{"compound": "reaction NiCp(NO)* → Ni(cyclo[CCHCHCHCH])(NO)* + H* on Si-terminated NiSi2(111) precovered with 7.8 Cl per nm²", "system": "supercell area of 1.15 nm²", "method": "rev-vdW-DF2", "remark": "this method missed its lab check on clean surfaces' barriers; the surface itself rearranges; the layer rearranges into a higher form than its reference, and a lower one may exist; it binds differently on the clean surface", "transition-state energy relative to that on the clean surface, both referenced to the gas phase [eV]": 2.24}
{"compound": "the reaction MoF6* → MoF5* + F* on Si-terminated tetragonal MoSi2(112) precovered with 7.3 F per nm²", "system": "1.24 nm² cell", "method": "r2SCAN+rVV10//rev-vdW-DF2", "remark": "the same calculation in rev-vdW-DF2 missed its lab check on clean surfaces' barriers; the surface itself rearranges; the layer rearranges into a higher form than its reference, and a lower one may exist; may include a further rebuilding of the surface; the saddle is mainly another motion than the bond's breaking; the clean surface's value is doubtful", "transition-state energy relative to that on the clean surface, both referenced to the gas phase [eV]": 1.53}